DFT results

Al2PSb [R3m] by DFT-r2SCAN -> V/N 24.7 Å3/atom